triclinic Ni(NO₃)₂·6H₂O (space group P1̄); r2SCAN+U+rVV10; effective hole mass along a direction 3 degrees from the crystallographic b axis 6.2 m₀; effective hole mass along a direction tilted 12° from the normal to the b–c plane 33 m₀
orthorhombic BiBO₃ (bismuth orthoborate) (space group Pna2₁); r2SCAN shifted to the HSE06 gap+SOC; long-wavelength refractive index 2.14; high-frequency dielectric constant 4.58; refractive index n (λ = 589 nm) 2.22; long-wavelength birefringence 0.106; birefringence value (Δn) at λ = 589 nm 0.133; Abbe number (ν_d) 19
rhombohedral Ba₂Mg₁₂Zn₅ (space group R3̄m); DFT-r2SCAN; L* 90; CIELAB a* 1; b* (CIELAB color) 1; CIELAB chroma 1
triclinic C₉H₈BrN₃O (space group P1̄); r2SCAN+rVV10 shifted to the HSE06 gap; lowest photon energy with direct absorption coefficient α_dir ≥ 1 μm⁻¹ 4.29 eV; theoretical optical absorption onset relative to E_g 0.11 eV; lowest photon energy with direct absorption coefficient α_dir ≥ 10 μm⁻¹ 4.33 eV; α_dir(589 nm) 0.00 per μm; maximum theoretical PV efficiency for a 0.5-micrometer-thick absorber (direct absorption only) 0.0 %
triclinic BaAg₂ThBr₈ (space group P1̄); r2SCAN+rVV10; volume 33.5 Å^3/atom
cubic Be₃Mn₄Si₃O₁₂Te (space group P4̄3n); r2SCAN+U; C11 167 GPa; C12 96.7 GPa; C44 54.4 GPa
cubic YZrZn₄ (space group F4̄3m); DFT-r2SCAN; first-neighbor distance r(Zn–Zn) 2.64 Å; distance between the nearest yttrium and zinc atoms 3.12 Å; distance between the nearest zirconium and zinc atoms 3.12 Å
tetragonal Zn₂SiO₄ (zinc silicate) (space group I4̄2m); DFT-r2SCAN; formation enthalpy -2.23 eV atom⁻¹ [measured: Zn2SiO4 (R-3): formation enthalpy = -1636.7 kJ/mol (298 K)]
hexagonal Zr₂CuGa₃ (space group P6₃/mmc); DFT-r2SCAN; Re(ε) at 633 nm 8.8; imaginary part of the relative permittivity at 633 nm 23
orthorhombic Zr₄Ru₃Rh (space group Pmmm); DFT-r2SCAN; mean Bader effective charge Q_B of Zr 1.55 e; mean Bader effective charge Q_B of Ru -1.55 e; mean Bader effective charge Q_B of Rh -1.55 e
hexagonal TiCuZn (space group P6̄m2); DFT-r2SCAN; modulus of rigidity (G) 46.6 GPa; elastic modulus (E) 125 GPa; ν 0.34; density ρ 7.10 g/cm^3; bulk modulus (K) 127 GPa; A_U 2.6
tetragonal Fe₂Ni₉Rh (space group P4/mmm); DFT-r2SCAN; distance between the nearest iron and nickel atoms 2.48 Å; first-neighbor distance r(Ni–Ni) 2.48 Å; distance between the nearest nickel and rhodium atoms 2.50 Å
CdSe (space group R3m); r2SCAN+rVV10 shifted to the HSE06 gap; ordinary refractive index at 589 nm 2.66; RI at 589 nm (along c) 2.68 [measured: CdSe (P63mc): refractive index = 2.45 (single crystal, in the basal plane), refractive index = 2.5059 (at 1529.5 nm, along c, 298 K)]
FeClF (space group P42/mmc); r2SCAN+U; conduction-band effective mass 12.00 m₀
monoclinic CaFe₂Si₄O₁₂ (space group C2); r2SCAN+U; m_h* along b 3.9 m₀; hole effective mass m_h* at 4° to the [101̄] axis 4.6 m₀; hole effective mass at 28° from the normal to the ab plane 12 m₀
LaTiVO6 (space group P3); DFT-r2SCAN; formation enthalpy -3.21 eV atom⁻¹
rhombohedral Ba₂NiPd (space group R3m); r2SCAN+rVV10; occupation n_5p per Ba atom 6.0; occupied Ba 5p band centre relative to E_F -14.07 eV; occupation n_3d per Ni atom 9.1; occupied Ni 3d band centre relative to E_F -1.32 eV; occupation n_4d per Pd atom 9.5; occupied Pd 4d band centre relative to E_F -3.23 eV
monoclinic Cd₅GeBr₁₂ (space group C2/m); r2SCAN+rVV10; distance between the nearest cadmium and bromine atoms 2.78 Å; distance between the nearest germanium and bromine atoms 2.81 Å
tetragonal Mg₃Zr₁₂Zn (space group P4/mmm); DFT-r2SCAN; electric field gradient V_zz at Zn -0.48 ×10²¹ V/m²; asymmetry parameter of the electric field gradient at Zn 0.00; magnitude of C_Q(Zn) 1.41 MHz; highest NQR transition frequency for Zn 0.423 MHz
monoclinic Rb₃NpSe₄ (space group P2/c); r2SCAN+rVV10; distance between the nearest neptunium and selenium atoms 2.70 Å; distance between the nearest rubidium and selenium atoms 3.28 Å
Gd2Ge2O7 (space group C2/m); DFT-r2SCAN; electric field gradient V_zz at Gd 17.0 ×10²¹ V/m²; asymmetry parameter of the electric field gradient at Gd 0.87; magnitude of C_Q(Gd) 521 MHz; highest NQR transition frequency for Gd 291 MHz; electric field gradient V_zz at Ge 6.21 ×10²¹ V/m²; asymmetry parameter of the electric field gradient at Ge 0.22
rhombohedral Cs₃NaCe₃Te₈ (space group R3̄m); r2SCAN+rVV10; formation enthalpy -1.34 eV atom⁻¹
Ag5SbO5 (space group C2/m); DFT-r2SCAN (remark: elastically unstable); C11 136 GPa; C12 102 GPa; C13 51.2 GPa; C22 192 GPa; C23 89.4 GPa; C33 170 GPa
hexagonal HgP₂ (space group P6₃/mmc); r2SCAN+rVV10; energy spacing of the two uppermost valence bands 0.56 eV
trigonal Ba₃MnRu₂O₉ (space group P3̄m1); r2SCAN+U; largest magnetic moment from the spin density integrated over an atomic sphere 4.10 Bohr magnetons
C10H12N4O5S2Zn (space group C2/c); r2SCAN+rVV10; mean Bader effective charge Q_B of Zn 1.36 e; mean Bader effective charge Q_B of C 0.61 e; mean Bader effective charge Q_B of O -1.29 e; mean Bader effective charge Q_B of N -1.34 e; mean Bader effective charge Q_B of H 0.32 e; mean Bader effective charge Q_B of S 0.24 e
orthorhombic Y₂RhAu (space group Amm2); DFT-r2SCAN; electric field gradient V_zz at Rh -5.32 ×10²¹ V/m²; asymmetry parameter of the electric field gradient at Rh 0.23
monoclinic Zr₄Rh₃Pt (space group Pm); DFT-r2SCAN; C11 229 GPa; C12 159 GPa; C13 152 GPa; C22 246 GPa; C23 136 GPa; C33 160 GPa
orthorhombic Ca₆PdPt₅ (space group Cmmm); DFT-r2SCAN; Re(ε) at 633 nm -16; imaginary part of the relative permittivity at 633 nm 13
orthorhombic MnCoGe (space group Pnma); DFT-r2SCAN; modulus of rigidity (G) 64.5 GPa; elastic modulus (E) 170 GPa; ν 0.31; density ρ 7.96 g/cm^3; bulk modulus (K) 146 GPa; A_U 0.30
orthorhombic SrMn₂S₄ (space group Fdd2); DFT-r2SCAN; volume 22.0 Å^3/atom
orthorhombic SrYAg₁₀ (space group Pmmm); DFT-r2SCAN; L* 90; CIELAB a* -2; b* (CIELAB color) 13; CIELAB chroma 13